Computed values

[HISS] Ag4BiSn (F-43m): calculated energy gap = 0.00 eV